{"formula": "Bi2Te2Se", "sg": "R3m, #160", "xc": "GLLB-SC", "CBM effective mass [m₀]": 0.13}